DFT results

polar orthorhombic HfO₂ in Pca2₁, #29, Hf-site La paired with H at an interstitial site (La_Hf–Hᵢ), charge +1, spin 1/2, about C1 symmetry, nucleus: O with 1 O at 2.07 Å and 4 Hf at 2.21 to 2.29 Å, 2.07 Å from the atom with the most spin by HSE06 (remark: a lower, rearranged state exists; the electron may be partly the host's own) -> principal ¹⁷O hyperfine value (smallest in size) -4.83 MHz, principal ¹⁷O hyperfine value (middle in size) -5.31 MHz, principal ¹⁷O hyperfine value (largest in size) -202 MHz, core-polarization part of the isotropic ¹⁷O hyperfine coupling 56.0 MHz
HfO₄Zr in Pc, #7, O-site F paired with O-site F (F_O–F_O), polar orthorhombic phase, Hf and Zr in alternate (001) planes, charge +1, spin 1/2, on the O site with 1 Hf and 2 Zr at a mean 2.11 Å and the O site with 2 Hf and 1 Zr at a mean 2.11 Å, about C1 symmetry, nucleus: O with 2 Hf at 2.02 to 2.15 Å and 1 Zr at 2.14 Å, 3.52 Å from the atom with the most spin by HSE06 (remark: this charge is never the stable one) -> principal ¹⁷O hyperfine value (smallest in size) -14.5 MHz, principal ¹⁷O hyperfine value (middle in size) -14.6 MHz, principal ¹⁷O hyperfine value (largest in size) -21.8 MHz, core-polarization part of the isotropic ¹⁷O hyperfine coupling 1.51 MHz
OZn, Zn-site Rh (Rh_Zn), charge +1, spin 1, about C3v symmetry, nucleus: O with 3 Zn at 1.98 Å and 1 Rh at 2.08 Å, 2.08 Å from the atom with the most spin by HSE06 -> principal ¹⁷O hyperfine value (smallest in size) -0.18 MHz, principal ¹⁷O hyperfine value (middle in size) -0.18 MHz, principal ¹⁷O hyperfine value (largest in size) 3.19 MHz, core-polarization part of the isotropic ¹⁷O hyperfine coupling -1.65 MHz
monoclinic O₂Zr in P2₁/c, #14, Zr-site Ti paired with an O vacancy defect (Ti_Zr–Vac_O), charge -1, spin 1/2, on the O site with 3 Zr at a mean 2.09 Å, about C1 symmetry, nucleus: O with 3 Zr at 2.11 to 2.22 Å and 1 Ti at 2.22 Å, 2.22 Å from the atom with the most spin by HSE06 -> principal ¹⁷O hyperfine value (smallest in size) 1.01 MHz, principal ¹⁷O hyperfine value (middle in size) 2.23 MHz, principal ¹⁷O hyperfine value (largest in size) -5.02 MHz, core-polarization part of the isotropic ¹⁷O hyperfine coupling 0.45 MHz
O₄SiZr in I4₁/amd, #141, Zr-site La paired with H at an interstitial site (La_Zr–Hᵢ), charge +2, spin 1, about C1 symmetry, nucleus: O with 1 Si at 1.66 Å and 2 Zr at 2.23 to 2.31 Å, 7.93 Å from the atom with the most spin by HSE06 (remark: the defect's images may have set the spin's place) -> principal ¹⁷O hyperfine value (smallest in size) 3.00 MHz, principal ¹⁷O hyperfine value (middle in size) 3.83 MHz, principal ¹⁷O hyperfine value (largest in size) -96.6 MHz, core-polarization part of the isotropic ¹⁷O hyperfine coupling 28.2 MHz
MgO, Mg-site B paired with Mg-site Ti (B_Mg–Ti_Mg), charge +2, spin 1/2, about C1 symmetry, nucleus: O with 1 Ti at 2.01 Å and 4 Mg at 2.02 to 2.11 Å, 2.01 Å from the atom with the most spin by HSE06 -> principal ¹⁷O hyperfine value (smallest in size) -4.47 MHz, principal ¹⁷O hyperfine value (middle in size) 5.06 MHz, principal ¹⁷O hyperfine value (largest in size) 6.29 MHz, core-polarization part of the isotropic ¹⁷O hyperfine coupling 0.99 MHz
cubic Y2O3 in Ia-3, Al on Y's site next to a vacancy of O, charge +1, spin 1/2, on the Y site with 6 O at a mean 2.28 Å, about C1 symmetry, nucleus: O with 1 Al at 1.88 Å and 3 Y at 2.39 to 2.55 Å, 4.38 Å from the atom with the most spin by HSE06 -> principal ¹⁷O hyperfine value (smallest in size) -10.6 MHz, principal ¹⁷O hyperfine value (middle in size) -10.8 MHz, principal ¹⁷O hyperfine value (largest in size) -15.9 MHz, core-polarization part of the isotropic ¹⁷O hyperfine coupling 1.03 MHz
α-quartz O₂Si, Si-site Ge paired with Cu at an interstitial site (Ge_Si–Cuᵢ), charge +2, spin 1/2, about C1 symmetry, nucleus: O with 2 Si at 1.63 to 1.66 Å, 2.46 Å from the atom with the most spin by HSE06 -> principal ¹⁷O hyperfine value (smallest in size) -7.95 MHz, principal ¹⁷O hyperfine value (middle in size) -8.05 MHz, principal ¹⁷O hyperfine value (largest in size) -16.5 MHz, core-polarization part of the isotropic ¹⁷O hyperfine coupling 1.78 MHz
sinoite (N₂OSi₂), Si-site B paired with Si-site B (B_Si–B_Si), charge -1, spin 1/2, about C1 symmetry, nucleus: O with 1 B at 1.46 Å and 1 Si at 1.61 Å, 2.47 Å from the atom with the most spin by HSE06 -> principal ¹⁷O hyperfine value (smallest in size) -16.6 MHz, principal ¹⁷O hyperfine value (middle in size) -16.7 MHz, principal ¹⁷O hyperfine value (largest in size) -32.0 MHz, core-polarization part of the isotropic ¹⁷O hyperfine coupling 3.71 MHz
hexagonal La₂O₃ in P3̄m1, #164, La-site Si paired with an O vacancy defect (Si_La–Vac_O), charge +2, spin 1/2, on the O site with 6 La at a mean 2.73 Å, about Cs symmetry, nucleus: O with 4 La at 2.35 to 2.45 Å, 2.35 Å from the atom with the most spin by HSE06 -> principal ¹⁷O hyperfine value (smallest in size) -5.53 MHz, principal ¹⁷O hyperfine value (middle in size) -5.60 MHz, principal ¹⁷O hyperfine value (largest in size) -8.36 MHz, core-polarization part of the isotropic ¹⁷O hyperfine coupling 0.56 MHz
tetragonal rutile O₂Sn, Sn-site Ga paired with an O vacancy defect (Ga_Sn–Vac_O), charge +2, spin 1/2, about Cs symmetry, nucleus: O with 1 Ga at 2.19 Å and 2 Sn at 2.20 to 2.21 Å, with the most spin by HSE06 -> principal ¹⁷O hyperfine value (smallest in size) 78.6 MHz, principal ¹⁷O hyperfine value (middle in size) 79.1 MHz, principal ¹⁷O hyperfine value (largest in size) -318 MHz, core-polarization part of the isotropic ¹⁷O hyperfine coupling 115 MHz
α-Al₂O₃, Al-site Mg paired with Cu at an interstitial site (Mg_Al–Cuᵢ), charge +1, spin 1/2, about C1 symmetry, nucleus: O with 4 Al at 1.93 to 2.07 Å and 1 Cu at 1.95 Å, 1.95 Å from the atom with the most spin by HSE06 -> principal ¹⁷O hyperfine value (smallest in size) -19.0 MHz, principal ¹⁷O hyperfine value (middle in size) -19.0 MHz, principal ¹⁷O hyperfine value (largest in size) -62.6 MHz, core-polarization part of the isotropic ¹⁷O hyperfine coupling 11.1 MHz
rutile O₂Ti, Ti-site Ga paired with an O vacancy defect (Ga_Ti–Vac_O), charge 0, spin 1/2, about C1 symmetry, nucleus: O with 3 Ti at 1.86 to 2.01 Å, 2.01 Å from the atom with the most spin by HSE06 (remark: the defect's images may have set the spin's place) -> principal ¹⁷O hyperfine value (smallest in size) 0.72 MHz, principal ¹⁷O hyperfine value (middle in size) 8.17 MHz, principal ¹⁷O hyperfine value (largest in size) 10.2 MHz, core-polarization part of the isotropic ¹⁷O hyperfine coupling -1.31 MHz
AlN, N-site O paired with N-site O (O_N–O_N), charge +1, spin 1/2, about Cs symmetry, nucleus: O with 4 Al at 1.87 to 2.00 Å, part of the defect, 2.0 Å from the atom with the most spin, mean of 2 alike by HSE06 (remark: this charge is never the stable one) -> principal ¹⁷O hyperfine value (smallest in size) -170 MHz, principal ¹⁷O hyperfine value (middle in size) -171 MHz, principal ¹⁷O hyperfine value (largest in size) -199 MHz, core-polarization part of the isotropic ¹⁷O hyperfine coupling 4.36 MHz
HfO₄Si in I4₁/amd, #141, Si-site Al paired with O-site N (Al_Si–N_O), charge +1, spin 1/2, about C1 symmetry, nucleus: O with 1 N at 1.43 Å, 1 Si at 1.75 Å and 2 Hf at 2.42 to 2.43 Å, 1.43 Å from the atom with the most spin by HSE06 (remark: this charge is never the stable one) -> principal ¹⁷O hyperfine value (smallest in size) -2.13 MHz, principal ¹⁷O hyperfine value (middle in size) 2.52 MHz, principal ¹⁷O hyperfine value (largest in size) -34.2 MHz, core-polarization part of the isotropic ¹⁷O hyperfine coupling 5.84 MHz
argutite (GeO₂), Ge-site Fe (Fe_Ge), charge +1, spin 3/2, about D2h symmetry, nucleus: O with 3 Ge at 1.87 to 1.94 Å, 4.3 Å from the atom with the most spin, mean of 2 alike by HSE06 -> principal ¹⁷O hyperfine value (smallest in size) -0.91 MHz, principal ¹⁷O hyperfine value (middle in size) -0.96 MHz, principal ¹⁷O hyperfine value (largest in size) 1.46 MHz, core-polarization part of the isotropic ¹⁷O hyperfine coupling -0.74 MHz
β-Ga₂O₃, Ga-site Sb (Sb_Ga), charge +1, spin 1/2, on the Ga site with 6 O at a mean 2.00 Å, about Cs symmetry, nucleus: O with 3 Ga at 1.89 to 2.15 Å and 1 Sb at 2.09 Å, 2.09 Å from the atom with the most spin by HSE06 (remark: this charge is never the stable one) -> principal ¹⁷O hyperfine value (smallest in size) -70.2 MHz, principal ¹⁷O hyperfine value (middle in size) -70.2 MHz, principal ¹⁷O hyperfine value (largest in size) -110 MHz, core-polarization part of the isotropic ¹⁷O hyperfine coupling 9.79 MHz